Relaxed structures from a DFT study of the etch step (*Sb)2(*SbH)GaBr → the surface without it + GaBr(g) (GaBr leaving; once the site has reacted with 1 HBr) on bare GaSb(110)

They can include metastable forms and reference structures, such as a clean host or a free molecule. Learned potentials proposed many of the starting structures, and made any amorphous part.

A slab (Ga29HSb30), relaxed in r2SCAN+rVV10 with the first 24 atoms held:
60
Lattice="12.9496 0 0 0 12.209 0 0 0 25" pbc="T T F"
Sb 2.157 4.775 6.002
Sb 6.475 4.777 6
Sb 10.793 4.775 6.002
Sb 2.159 10.876 6
Sb 6.475 10.875 6.001
Sb 10.791 10.876 6
Ga 0 3.484 6.759
Ga 4.317 3.487 6.758
Ga 8.633 3.487 6.758
Ga 0 9.585 6.756
Ga 4.316 9.586 6.758
Ga 8.633 9.586 6.758
Sb 0 1.48 8.437
Sb 4.318 1.482 8.436
Sb 8.632 1.482 8.436
Ga 2.156 6.043 8.356
Ga 6.475 6.041 8.355
Ga 10.794 6.043 8.356
Sb 0 7.59 8.443
Sb 4.316 7.584 8.438
Sb 8.634 7.584 8.438
Ga 2.16 12.147 8.351
Ga 6.475 12.145 8.352
Ga 10.789 12.147 8.351
Sb 2.142 4.546 10.504
Ga 4.293 3.032 10.572
Ga 8.624 3.031 10.584
Ga 12.925 3.015 10.579
Sb 6.464 4.564 10.577
Sb 10.785 4.574 10.586
Ga 0.057 9.087 10.634
Ga 4.365 9.12 10.618
Ga 8.611 9.162 10.605
Sb 10.814 10.628 10.567
Sb 2.198 10.656 10.569
Sb 6.449 10.789 10.674
Sb 12.87 1.372 12.655
Sb 8.697 7.568 12.736
Sb 8.636 1.526 12.766
Ga 2.32 5.839 12.796
Ga 6.576 5.989 12.82
Ga 10.881 6.035 12.822
Sb 0.152 7.469 12.778
Sb 4.391 7.518 12.765
Ga 2.135 12.147 12.758
Ga 10.704 12.072 12.781
Sb 4.071 1.756 12.867
Ga 6.351 0.146 12.964
Ga 0.273 3.355 14.292
Ga 8.994 3.524 14.434
Ga 0.036 9.539 14.382
Ga 4.316 9.578 14.383
Ga 8.63 9.595 14.385
Sb 2.841 3.864 14.619
Sb 6.664 4.533 15.052
Sb 10.817 10.829 15.141
Sb 2.163 10.88 15.121
Sb 11.165 4.756 15.173
Sb 6.459 10.872 15.182
H 7.357 5.87 15.884
